Simulation summary

bare wurtzite ZnO(10-10), reaction WF6 → WF5* + F* (dissociative adsorption), 1.34 nm² cell
functional: r²SCAN+rVV10
remark: not checked against measurements
binding energy before reaction (negative if bound): -2.15 eV
overall reaction energy, from the separated reactants to the product: -1.94 eV

Ba₂Mg₁₇ (R3̄m), r2SCAN lattice parameters and atomic positions
functional: r²SCAN+SOC
areal ballistic conductance for transport normal to the (0001) plane: 0.369 ×10¹⁵ S/m²
areal ballistic conductance for transport normal to the (101̄0) plane: 0.329 ×10¹⁵ S/m²
areal ballistic conductance for transport normal to the (112̄0) plane: 0.326 ×10¹⁵ S/m²
areal ballistic conductance for transport normal to the (101̄1) plane: 0.339 ×10¹⁵ S/m²